Fr-Zn-Bi compound FrZnBi, thin (11-20)-oriented layer, slab thickness of about 9 Å / BEEF-vdW / electron affinity χ 2.99 eV
BaGeAs2 [I-42d], (110) surface, 7.9 Å film / GGA-PBEsol / electron affinity χ 3.29 eV
ordered Sn<sub>0.25</sub>Ge<sub>0.75</sub> (110) surface [Pmm2], H-passivated thin film, t = 10.6 Å / HSE12s (remark: doubtful: this k-mesh is coarse for a metal) / electron affinity χ 3.46 eV
Ca-Ag-Bi compound CaAgBi [P6<sub>3</sub>mc], (10-10) surface, 4.2 Å thin film / HSEsol / electron affinity χ 3.39 eV
scandium bismuth telluride (ScBiTe<sub>3</sub>), two-dimensional structure / HISS (remark: doubtful) / electron affinity χ 4.84 eV
thallium copper titanium telluride (TlCuTiTe<sub>3</sub>) [P2<sub>1</sub>/m], (010) surface, 3.9 Å thin film / r2SCAN+SOC / electron affinity χ 4.42 eV
CrSnO4 [I-4m2], (100) surface, 7.6 Å film / r2SCAN+rVV10 / electron affinity χ 5.27 eV
ordered Zr<sub>0.5</sub>Ti<sub>0.5</sub>I<sub>2</sub>, neutral Zr vacancy (V<sub>Zr</sub>) in a sheet, 36 atoms per supercell / HISS / electron affinity χ 3.70 eV